Computed values

With transition-state theory on optB88-vdW//r²SCAN+rVV10, we obtain for the reaction Ru(C5H5)Et(CO)2* + H2 → RuH(C5H5)(CO)2* + C2H6 on amorphous Si3N4 with 4.3 NH2 and 4.3 NH per nm², carrying the product of RuCpEt(CO)2 → RuC9H10O2* (with new covalent bonds) (1.16 nm² cell, gas at 10 Pa) (remark: not checked against measurements; a higher saddle may lie on the way; an approximate top, which may be no true saddle; its edge-sharing tetrahedra may be unusually reactive; one patch of a glass that a learned potential made; the adsorbed and transition states count from slightly different forms of the surface; the reference surface relaxed to a lower form; the slab has a lower form; with estimated vibrations) a log10(r_net / s⁻¹) per site at 150 °C, competing reactions neglected of -18.5, a log10(r_net / s⁻¹) per site at 250 °C, competing reactions neglected of -14.5, a log10(r_net / s⁻¹) per site at 350 °C, competing reactions neglected of -11.8 and a log10(r_net / s⁻¹) per site at 450 °C, competing reactions neglected of -9.8.
Calculations on the reaction ZrCp(NMe2)3 → C11H22N3Zr* + H* (by C-H scission; ZrCp(NMe2)3 = (cyclopentadienyl)tris(dimethylamido)zirconium) at a full inhibitor layer of butanethiol (bound by BuSH → C4H9S* + ½ H2; 6.1 per nm²) on W (110), bare (1.48 nm² cell, gas at 10 Pa) with transition-state theory on r²SCAN+rVV10 (remark: not checked against measurements; from a constrained structure, not a true saddle; the final products' energy is unknown; with estimated vibrations) yield a log10(r_net / s⁻¹) per site at 150 °C, competing reactions neglected of -86.5, a log10(r_net / s⁻¹) per site at 250 °C, competing reactions neglected of -71.3 and a log10(r_net / s⁻¹) per site at 350 °C, competing reactions neglected of -61.0.
Calculations on the reaction Si-[C3H9Si]* + Hf(NMe2)4 → Si-Hf(NMe2)3* + [C3H9Si]NMe2* (Hf(NMe2)4 = tetrakis(dimethylamido)hafnium) at a full inhibitor layer of (dimethylamino)trimethylsilane (bound by SiMe3(NMe2) → SiC3H9* + C2H6N*; 1.3 per nm²) on clean C54-TiSi₂(001) (1.57 nm² cell, gas at 10 Pa) with transition-state theory on r²SCAN+rVV10 (remark: not checked against measurements; the slab has a lower form; with estimated vibrations) yield a log10(r_net / s⁻¹) per site at 150 °C, competing reactions neglected of -20.9, a log10(r_net / s⁻¹) per site at 250 °C, competing reactions neglected of -18.3 and a log10(r_net / s⁻¹) per site at 350 °C, competing reactions neglected of -16.5.
With transition-state theory on optB88-vdW//r²SCAN+rVV10, we obtain for the reaction [C4H9S]* + Y(MeCp)3 → MeCp* + [C4H9S]Y(MeCp)2 (Y(MeCp)3 = tris(methylcyclopentadienyl)yttrium) at a full inhibitor layer of butanethiol (bound by BuSH → C4H9S* + ½ H2; 5.6 per nm²) on clean TiN(100) surface (1.78 nm² cell, gas at 10 Pa) (remark: not checked against measurements; an inhibitor lifts off the surface, over an unknown barrier; from a constrained structure, not a true saddle; its electronic state is in doubt; the final products' energy is unknown; the reference layer relaxed to a lower form; with estimated vibrations) a log10(r_net / s⁻¹) per site at 150 °C, competing reactions neglected of -52.4, a log10(r_net / s⁻¹) per site at 250 °C, competing reactions neglected of -42.6 and a log10(r_net / s⁻¹) per site at 350 °C, competing reactions neglected of -35.9.